substrate-free HfO2 film with a thickness of 6 cation layers, cut parallel to the (010) plane of the polar Pca21 crystal, polar axis c, with 1 × (O replaced by NH) on each face per 26 Å² cell; r2SCAN+rVV10 (remark: not checked against measurements; sensitive to the arrangement of H; the k-mesh can miss a band edge); two-surface average ionization energy (IE) 5.80 eV; mean electron affinity of the two faces 2.51 eV; computed band gap (counting any surface states) 3.29 eV
Ge-H bond breaking on germanium with H2O as the attacking species (Ge(GeH3)2(OH)-H cluster, aq.), 3 further explicit waters, in pure water, direct path with no adduct; r2SCAN-D4/SMD//B3LYP-D4 (remark: this method missed its lab check; the change with temperature is unreliable; ωB97M-V's barriers for Ge and SiGe are far above those from measured etch rates); log₁₀(k_TST/s⁻¹) per bond (pure H₂O, 80 °C) -8.4; log₁₀(k_TST/s⁻¹) per bond (pure H₂O, 160 °C) -6.1
reaction of WF6 with N2H4 to form W(NH2NH)F5 and HF in the gas phase; PBE0-D3(BJ)//ωB97X-D3(BJ) (remark: the same calculation in ωB97M-V missed its lab check on transition metals' reaction enthalpies); ΔH_rxn at 298 K 4.9 kJ/mol
La2O3 (P-3m1, #164), A-type structure, in tension along [0001], other stresses relaxed; DFT-r2SCAN; interatomic distance of the most elongated La-O neighbor pair at 12.5% strain in tension 2.752 Å; interatomic distance of the most elongated La-O neighbor pair at 15% strain in tension 2.878 Å; interatomic distance of the most elongated La-O neighbor pair at 16.2% strain in tension 2.950 Å; interatomic distance of the most elongated La-O neighbor pair at 17.5% strain in tension 3.036 Å
perovskite-phase CaTiO3 with Sn occupying 1 of the Ti sites in 8 formula units, stress-free, space group P1, pseudocubic axes a ≤ b ≤ c; DFT-PBEsol (remark: the same calculation in r2SCAN+rVV10 missed its lab check; functionals disagree on how polar it is; the cell is polar, so this may be a frozen ferroelectric's response); soft-mode frequency ω_s in the a direction 74 cm^-1; b-axis soft-mode frequency 83 cm^-1; c-axis soft-mode frequency 74 cm^-1; proportion of the ionic dielectric response along a arising from the soft phonon 0.24; b-axis soft-mode contribution normalized to the b-axis ionic dielectric constant 0.21; fractional soft-mode contribution to ε_ion along c 0.24
amorphous WO3 with 4.1 OH per nm² (a model of tungsten's native oxide), reaction Hacac → acac* + H* (by O-H scission; Hacac = acetylacetone (enol)), 1.46 nm² cell; ωB97M-V//r2SCAN+rVV10 (remark: r2SCAN+rVV10 missed its lab check on barriers; from a constrained structure, not a true saddle; one patch of a glass that a learned potential made); activation barrier from the adsorbed state 0.91 eV; energy of the transition state with respect to the separated reactants -0.19 eV
polar orthorhombic (Pca21) ZrO2 with Y on 6.25% of the cation sites and compensating vacancies on 1.56% of the O sites, clamped to the polar phase's (001) plane at -2% biaxial strain, in its own lowest orientation, one quasi-random Zr30Y2O63 cell; DFT-r2SCAN (remark: not checked against measurements); computed band gap (counting any defect levels) 3.83 eV
Ni (Fm-3m, #225), Ni-site Ru impurity at the edge dislocation (b = 1/2⟨110⟩), Burgers vector 1/2⟨110⟩, line along ⟨112⟩, glide plane (111), one defect per 8.7 Å of line; r2SCAN on RPBE geometries (remark: this method missed its lab check); segregation energy to the dislocation, sign chosen so that positive means attraction 0.27 eV
HCOOH adsorbed on hydroxylated bixbyite Y2O3(111), with 3.1 bridging OH per nm², coverage 0.52 per nm², reacted: split into CHO2 (on Y) and H (on O), 1 O-H bond opened; HSE06-D3//r2SCAN+rVV10 (remark: not checked against measurements; other products may be lower); reactive adsorption energy relative to the gas-phase molecule (negative = exothermic) -2.76 eV
the gas-phase reaction Ni(CO)3 → Ni(CO)2 + CO; a collision-limit estimate on PBE0-D3(BJ) (remark: not checked against measurements); log10 of an upper bound on the high-pressure rate constant in s⁻¹ at 200 °C 2.2; log10 of an upper bound on the high-pressure rate constant in s⁻¹ at 300 °C 5.0; log10 of an upper bound on the high-pressure rate constant in s⁻¹ at 400 °C 6.9
Al2Ti (Cmmm, #65), point defect V_{Al}, with the a axis shorter than b; RPBE + transition-state theory with r2SCAN vibrations (remark: the same calculation in r2SCAN missed its lab check on diffusion in compounds); log10(D_defect,b / cm² s⁻¹) at 300 °C -14.1
gas-phase reaction MoOCl3 + NH3 → MoOCl2(NH2) + HCl; r2SCAN-D4//PBE0-D3(BJ) (remark: not checked against measurements; the saddle lies below the separated products; the barrier from the reactants' complex may be much higher); ΔH^‡ at 298 K for one step, referenced to isolated reactants 34.5 kJ/mol
a free-standing (010) film of 6 cation layers cut from polar orthorhombic (Pca21) Hf0.5Zr0.5O2, polar axis c, Hf and Zr in alternate planes, at -1.5% biaxial strain, bare; one-shot HSE06 on r2SCAN+rVV10 orbitals and geometries (remark: this method missed its lab check; the k-mesh can miss a band edge); ionization energy (IE) from the bulk VBM to the mean vacuum level of the two faces 8.35 eV
distorted form of the adsorbate-free c-TaN(100) surface, surface Ta atom (bonded to 5 N, and to Cl of the adsorbate; 0.6 Å below the adsorbate-free surface's top heavy atom; one of 2 alike) beside reacted SiH2Cl2 (split into ClH2Si (on Ta) and Cl (on Ta)), coverage 0.65 per nm²; PBEsol ΔSCF on r2SCAN+rVV10 geometries (remark: its lab check passed, but had no case like this; the thin slab distorts; the surface is metastable, as it has a lower form; the slab is probably too thin, so it may be 0.4 eV off; its calibration, in a metal, may not carry over; other products may be lower); Ta 4f7/2 BE (vs. E_F, one-point calibration to experiment) 23.78 eV
clean Si(100)-p(2×2) with buckled dimers, recoil ejection of Si from the surface, kick along the outward normal to the Si atom, which has 3 Si-Si bonds to the surface and is outermost, 1.18 nm² cell at 0 K; HSE06 on r2SCAN geometries (remark: the same calculation in r2SCAN missed its lab check on differences between elements' cohesive energies); unrelaxed removal energy of neutral Si (all atoms fixed) 6.47 eV
regular Al-Sn bond near the interface of amorphous Al2O3 on SnO(001), 0.7 Å into the SnO from interface 1, total charge 0, reaction: Al-Sn + H2O → Al-OH + H-Sn; RPBE (remark: one path at one site in one model; an end point may not be fully relaxed; the reactants have a lower arrangement; not checked against measurements); formation energy of the initial state from the neutral site and gas-phase H2O 0.28 eV